Calculated properties

SrB2C6 (space group P6/mmm) (temperature: 300) was studied in scattering in proportion to the density of states in r2SCAN with spin-orbit coupling, where its S (undoped, T = 300 K, τ⁻¹ ∝ DOS) equals 6 μV K⁻¹.